Simulation summary

DFT (PBEsol) run on F8Ni2Pt, (001) film, thickness: approx. 8 Å, indexing: ordered cell (remark: not the ground state) finished: largest single-site spin moment (m_max) = 1.623 μB
HSE06 hybrid DFT run on RbS2Sb [P-1], arsenic dopant on a sulfur site (site 4 of 4), 1-in-16 replacement (remark: doubtful: the result may have an error that comes from the set-up or the analysis) finished: largest single-site spin moment (m_max) = 0.465 μB
r2SCAN+D4 run on CuP2O4H4 [P21/c] finished: largest single-site spin moment (m_max) = 0.729 μB
PBEsol0 run on MnO4Se [Cmcm] finished: largest single-site spin moment (m_max) = 4.589 μB [experiment: ordered moment = 4.76 μB (α, NiSO4 type, for Mn, 5 K, neutron diffraction)]
LDA+U run on MgO6V2Zn [Amm2] finished: largest single-site spin moment (m_max) = 0.748 μB
rVV10 run on BiGa16Se15 [P3m1] (remark: doubtful) finished: largest single-site spin moment (m_max) = 0.077 μB
rMS-RPBEl run on O3SnSr [Imma], molybdenum dopant on a tin site, 1-in-8 replacement (remark: doubtful: differences from other cells or methods may come from unequal k-meshes, smearings or other settings) finished: largest single-site spin moment (m_max) = 1.593 μB
HISS run on Cl6MgMn2 [C2/m], sheet, 2 layers thick (remark: not the ground state) finished: largest single-site spin moment (m_max) = 4.643 μB
HISS run on Cs2MnSnTe4 [Fddd], (001) surface, 6.3 Å film finished: largest single-site spin moment (m_max) = 4.597 μB
DFT (PBEsol) run on U3O8 [Cmmm], (100) surface, 3.5 Å film finished: largest single-site spin moment (m_max) = 0.649 μB
HSE06 hybrid DFT run on F6MnNi [R-3], (11-20) facet, 7.4 Å slab finished: largest single-site spin moment (m_max) = 2.740 μB
HSE06 hybrid DFT run on C27NbSi26 [F-43m] (remark: doubtful) finished: largest single-site spin moment (m_max) = 0.166 μB
HISS run on AuBaGdSe3 [Cmcm] finished: largest single-site spin moment (m_max) = 7.020 μB
HISS run on NiO4Te [Imma], (110) facet, 6.4 Å slab (remark: not the ground state) finished: largest single-site spin moment (m_max) = 1.067 μB
DFT-LDA run on F6HgMn [C2/m] finished: largest single-site spin moment (m_max) = 2.636 μB
r2SCAN+rVV10 run on BaCrO4Sr [P2_1/m], (010) facet, 5.8 Å slab finished: largest single-site spin moment (m_max) = 1.553 μB